crystal  space group  method  remark  hole mass (harmonic mean over directions) [m_e]
FrK<sub>3</sub>Br<sub>4</sub>  No. 65  r2SCAN+D3(BJ)+SOC  doubtful  1.311